| Crystal | Symmetry | Case | lab value | Theory | Ionization potential [eV] |
|---|---|---|---|---|---|
| ordered SiSe$_{0.5}$S$_{1.5}$ | Cm, no. 8 | (20$\bar{1}$) face, S termination above S and 2 Si, from the bulk band edges | - | r2SCAN+rVV10 | 6.4 |
| V$_9$S$_8$ | P1, no. 1 | (001) face, V$_2$S$_2$ termination above 2 S, from the bulk band edges | - | hybrid DFT (HSE06) | 4.8 |
| AgInCr$_4$Se$_8$ | F$\bar{4}$3m, no. 216 | (110) face, a half-occupied layer of Se termination above AgInCr$_2$Se$_4$, from the bulk band edges | - | DFT (r2SCAN) | 5.9 |
| ordered Cd$_{0.5}$Zn$_{0.5}$Te$_{0.75}$Se$_{0.25}$ | C2, no. 5 | (11$\bar{1}$) face, CdTe termination above ZnTe, from the bulk band edges | - | r2SCAN+rVV10 | 5.5 |
| strontium nitride bromide (Sr$_2$NBr) | R$\bar{3}$m, no. 166 | (10$\bar{1}$4) face, Sr termination above NBr, from the bulk band edges | - | DFT (r2SCAN) | 3.2 |
| trigonal KNaTeO3·3H2O | P31c, #159 | (10-10) slab, top layer 2 O, then H, from the bulk band edges | - | hybrid DFT (HSE06) | 5.8 |
| type-I clathrate Si | Pm-3n | (110) surface, ending in 2 Si over 2 Si, Si and Si, from the bulk band edges | Si (Fd-3m): ionisation energy 5.3 eV (single crystal, (110) face, clean reconstructed surface) | DFT (r2SCAN) | 5.3 |
| La2HfSe5 | Pnma | (100) surface, ending in HfSe over 2 Se, from the bulk band edges | - | DFT (r2SCAN) | 5.5 |